First-principles data

compound & space group & case & method & remark & work function [eV] & measured \\
\hline
VZn3 & Pm-3m & (111) surface, 8.7 Å film & AM05 & - & 3.71 & - \\
(111)-oriented Al surface & - & 11.7 Å film & DFT-PBE & - & 4.09 & work function = 4.24 eV ((111) face, clean surface) \\
(100)-oriented orthorhombic SiSr surface & Cmcm & 7.1 Å film & rev-vdW-DF2 & - & 3.51 & - \\
(010)-oriented orthorhombic GeSi$_{3}$W$_{2}$ surface & Amm2 & 6.9 Å film & DFT-PBEsol & - & 4.41 & - \\
(0001)-oriented hexagonal Mn$_{3}$Sn surface & P6$_{3}$/mmc & 4.3 Å film & DFT-r2SCAN & - & 4.23 & - \\
(010)-oriented orthorhombic C$_{2}$HfNb surface & Pmmn & 9.1 Å film & DFT-r2SCAN & - & 3.66 & - \\
(001)-oriented cubic SnTe$_{2}$ surface & Pa-3 & 11.2 Å film & DFT-r2SCAN & doubtful & 4.12 & - \\
(100)-oriented tetragonal Ge$_{2}$LaNi$_{2}$ surface & I4/mmm & 8.3 Å film & DFT-PBEsol & - & 3.94 & - \\
(10-10)-oriented 3R-CuInO$_{2}$ surface & - & 4.8 Å film & PBE+D3 & - & 5.32 & - \\
(001)-oriented orthorhombic GeSc surface & Cmcm & 5.6 Å film & DFT (LDA) & - & 3.57 & - \\
(110)-oriented orthorhombic Si$_{4}$TiV surface & F222 & 4.1 Å film & DFT (LDA) & - & 4.17 & - \\
marcasite FeTe2 & Pnnm & (010) surface, 9.4 Å film & DFT-PBE & doubtful & 4.72 & - \\
TaNbC2 & R-3m & (11-20) surface, 6.3 Å film & DFT-PBEsol & - & 4.37 & - \\
HfTiTe4 & - & neutral Hf vacancy in a sheet, 36-atom cell & DFT-HSE06 & doubtful: this k-mesh is coarse for a metal & 5.24 & - \\
LiIr & P-6m2 & (11-20) surface, 6.6 Å film & DFT-PBEsol & - & 3.64 & - \\
trigonal HfSeTe & P3m1 & 2D form, 5 layers & PBE+D3(BJ) & doubtful & 4.85 & - \\
O$_{5}$Ti$_{3}$ & - & thin (001)-oriented layer, about 10 Å thick, with V for the outermost Ti & DFT-r2SCAN & - & 3.61 & - \\
(110)-oriented monoclinic As$_{2}$Nb surface & C2/m & 12.4 Å film & DFT-PBEsol & - & 4.96 & - \\
K2CuAs & Cmcm & (010) surface, 19.1 Å film & PBE+D3 & - & 1.88 & - \\
AgAl & R-3m & (11-20) surface, 13.3 Å film & r2SCAN+SOC & - & 4.38 & - \\
(010)-oriented orthorhombic GeNi$_{2}$Si surface & Pmc2$_{1}$ & 11.3 Å film & r2SCAN+rVV10 & - & 4.44 & - \\
(10-10)-oriented trigonal C$_{3}$NbTa$_{2}$ surface & P-3m1 & 5.4 Å film & DFT-PBEsol & - & 4.32 & - \\
Bi$_{4}$S$_{3}$Te$_{3}$ & - & arsenic substituting for sulfur (As$_{\mathrm{S}}$) (3-fold site) in a sheet, 1 in 6 & LAK & doubtful & 5.85 & - \\
(110)-oriented rock salt CTi surface & Fm-3m & 6.1 Å film & DFT-PBE & - & 3.66 & work function = 3.7 eV ((110) face) \\